DFT results

anti-CdI2-type Ti2O [P-3m1], -3% uniaxial strain along [1-100] / PBEsol+DMFT / largest lasting moment of a d shell in the paramagnet: 0.073 μB / largest instantaneous moment of a d shell: 1.575 μB / mass enhancement of the quasiparticles: 1.219
LiPt₃ [Pm3̄m] / r2SCAN meta-GGA / density of states within about 0.2 eV of the Fermi level: 0.545 states/eV per atom
Mn2Ga3 [P4/m], no spin / DFT (PBEsol) / density of states within about 0.4 eV of the Fermi level: 1.141 states/eV per atom / energy relative to the ferromagnetic start: 323.0 meV per Mn atom
naquite (FeSi) / DFT-LDA / volume: 10.5 Å³ per atom
HgMg₃S₃Te [R3m] / HSE06 hybrid DFT / calculated smallest direct gap: 0.943 eV
Ba2ZnMg [Imm2] / HSE06 hybrid DFT / calculated band gap: 0.00 eV
LuOH [R3̄m] / GAM / calculated band gap: 3.28 eV
TiPd3 [Pmmn], +3% biaxial strain in the (001) plane, other dimensions held / MACE-MPA-0 (machine-learned potential) / energy relative to the unstrained cell: 29.15 meV/atom / mean in-plane stress, positive in tension: 9.403 GPa
NbNi₇ [P6̄m2] / HSE06 hybrid DFT / density of states within about 0.2 eV of the Fermi level: 0.436 states/eV per atom
Nb₂Fe₃ [I4/mmm] / r2SCAN meta-GGA / magnetic moment: 1.00 μB per atom
Pb₃Zn₃SeTe₅ [Cm] / r2SCAN meta-GGA (remark: doubtful: it includes the strain energy of another functional's geometry) / formation energy: -0.44 eV per atom
Ca₇Bi₃O₂ [I4/mmm], (001) in-plane biaxial strain of +0.8% / HSE06 hybrid DFT / calculated band gap: 0.00 eV
PtZn2Ge [P63/mmc] / HSE06 hybrid DFT / density of states within about 0.2 eV of the Fermi level: 0.150 states/eV per atom
FeNi₉Pd₂ [P4/mmm] / PET-OMat-S (machine-learned potential) / volume: 11.7 Å³ per atom
Ta2Si [I4/mcm], +1.6% uniaxial strain along [100] / DFT-LDA / calculated band gap: 0.00 eV; vs experimental value: unstrained Ta2Si (I4/mcm): band gap 0 eV (metallic, no gap)
MgCd4S3Te2 [R3m], on the lattice of MgZn4S3Te2 / TASK / calculated smallest direct gap: 1.692 eV
In₂Al₂BP₅ [Cm], +2.4% (010) biaxial strain, out-of-plane dimension fixed / PET-MAD-S 1.6 (machine-learned potential) / energy relative to the unstrained cell: 15.02 meV/atom / mean in-plane stress, positive in tension: 4.684 GPa
ScPt₅Sb [P4/mmm], +3.6% strain along [100], no Poisson relaxation / HISS+SOC / calculated band gap: 0.00 eV
Cs₂NaNF₆ [Fm3̄m] / DFT (PBEsol) (remark: doubtful) / hole mass (harmonic mean over directions): 6.984 m_e
LiLu₂NbO₆ [P2₁/c], (010) in-plane biaxial strain of +1.6% / HISS+SOC / calculated smallest direct gap: 6.079 eV
C₄H₅NO₄S [P1̄], (100) in-plane biaxial strain of +2% / r²SCAN+D3(BJ) / energy relative to the unstrained cell: 0.306 meV/atom / mean in-plane stress, positive in tension: 0.279 GPa
Ge6SnTe8 [R-3] / rev-vdW-DF2 / volume: 30.3 Å³ per atom
RhAl [P2₁3], in the unit cell of PdAl / r2SCAN meta-GGA / longitudinal speed of sound in a polycrystal: 5.886 km/s / transverse speed of sound in a polycrystal: 3.219 km/s / elastic Debye temperature: 439.4 K
Ba₄Ag₈SnBiAs₆ [I4̄2m] / r2SCAN meta-GGA / calculated band gap: 0.00 eV